Simulation summary

Crystal  System  Method  Remark  Result
amorphous SiO2 with 4.1 OH/nm²  methanethiol adsorbed, 1.45 nm² surface unit cell, gas-phase pressure of 10 Pa  transition-state theory on optB88-vdW//r2SCAN+rVV10  not checked against measurements; one patch of a glass that a learned potential made; the slab has a lower form  log10 θ_mol,eq (fractional, non-reactive) at 250 °C -4.5
amorphous Al2O3 with 7.2 OH/nm²  bis(ethylbenzene)molybdenum adsorbed on a full inhibitor layer of (dimethylamino)trimethylsilane (bound by SiMe3(NMe2) + H* → SiC3H9* + C2H7N; 2.7 per nm²), less one molecule per cell,, 1.11 nm² surface unit cell, gas-phase pressure of 10 Pa  transition-state theory on rev-vdW-DF2//r2SCAN+rVV10  not checked against measurements; crowded by its periodic images; one patch of a glass that a learned potential made; the slab has a lower form; with estimated vibrations  log10 θ_mol,eq (fractional, non-reactive) at 250 °C -7.4
bare W(110)  MoCl5 adsorbed on a full inhibitor layer of 1-hexyne (bound by BuCCH → C6H9* + ½ H2; 5.4 per nm²), less one molecule per cell,, 1.48 nm² cell, gas at 10 Pa  transition-state theory on rev-vdW-DF2//r2SCAN+rVV10  not checked against measurements; the adsorbed precursor is ionized, so this holds only at about one per cell; with estimated vibrations  log10 θ_mol,eq (fractional, non-reactive) at 400 °C -6.4
amorphous Si3N4 with 4.3 NH2 and 4.3 NH per nm²  HfCl4 adsorbed on a full inhibitor layer of dichlorodimethylsilane (bound by SiMe2Cl2 + H* → SiC2H6Cl* + HCl; 2.6 per nm²), less one molecule per cell,, 1.16 nm² cell, gas at 10 Pa  transition-state theory on rev-vdW-DF2//r2SCAN+rVV10  not checked against measurements; one patch of a glass that a learned potential made; the slab has a lower form; with estimated vibrations  log10 θ_mol,eq (fractional, non-reactive) at 250 °C -1.3
bare TiN(100)  RuO4 adsorbed on a full inhibitor layer of HCOOH (bound by HCOOH → CHO2* + ½ H2; 5.6 per nm²), 1.78 nm² cell, gas at 10 Pa  transition-state theory on r2SCAN+rVV10  not checked against measurements; its electronic state is in doubt; the adsorbed precursor is ionized, so this holds only at about one per cell; with estimated vibrations  log10 θ_mol,eq (fractional, non-reactive) at 250 °C -3.0
bare Ru(0001)  MoCl5 adsorbed on a full inhibitor layer of acetylacetone (enol) (bound by Hacac → C5H7O2* + ½ H2; 2.5 per nm²), 1.57 nm² cell, gas at 10 Pa  transition-state theory on optB88-vdW//r2SCAN+rVV10  not checked against measurements; it binds more strongly between the inhibitors; the adsorbed precursor is ionized, so this holds only at about one per cell; with estimated vibrations  log10 θ_mol,eq (fractional, non-reactive) at 400 °C -0.6
clean Cu(111)  HfCl4 adsorbed on a full inhibitor layer of butylphosphonic acid (bound by BuPO3H2 → PC4H10O3* + ½ H2; 5.4 per nm²), 1.48 nm² surface unit cell, gas-phase pressure of 10 Pa  transition-state theory on rev-vdW-DF2//r2SCAN+rVV10  not checked against measurements; with estimated vibrations  log10 θ_mol,eq (fractional, non-reactive) at 250 °C -10.8
amorphous HfO2 with 6.7 OH per nm²  dimethylbis(methylcyclopentadienyl)hafnium adsorbed on a full inhibitor layer of (dimethylamino)trimethylsilane (bound by SiMe3(NMe2) + H* → SiC3H9* + C2H7N; 2.5 per nm²), 1.19 nm² cell, gas at 10 Pa  transition-state theory on rev-vdW-DF2//r2SCAN+rVV10  not checked against measurements; one patch of a glass that a learned potential made; with estimated vibrations  log10 θ_mol,eq (fractional, non-reactive) at 250 °C -9.1